C18H38N4O8 in P-1 by r2SCAN+rVV10 shifted to the HSE06 gap → direct absorption edge (α = 1 μm⁻¹) 6.82 eV, computed optical absorption onset relative to E_g 0.13 eV, direct absorption edge (α = 10 μm⁻¹) 7.44 eV, α_direct at λ = 589 nm 0.00 per μm, theoretical maximum power conversion efficiency of a 0.5 μm thick solar cell from direct absorption 0.0 %